First-principles data

OH-terminated α-cristobalite SiO<sub>2</sub>(101) with 4.9 single Si-OH groups per nm², band of the bend of CH bonded to two C and Mg (mixed with the C-C stretch of CH bonded to two C and Mg; the highest in wavenumber of 4 such; 2 modes per cell) at the reacting site after the step O-SiMe3* + MgCp2 → O-Mg(C5H5)* + Si(C5H5)Me3 (earlier: SiMe3(NMe2) binds at O-H and loses NMe2 as HNMe2), 1.6 nm² cell by r2SCAN+rVV10 (remark: such values missed their lab check in r2SCAN+rVV10; the product may have lower forms) -> intensity-weighted average harmonic wavenumber 1073 cm^-1